First-principles data

the gas-phase dissociative ionization e⁻ + RhCp(CO)(SMe2) → RhCp(CO)⁺ + Me2S + 2 e⁻ was studied in B2GP-PLYP-D3(BJ)//ωB97X-D3(BJ) (remark: not checked against measurements), where its thermochemical onset at 0 K equals 8.87 eV.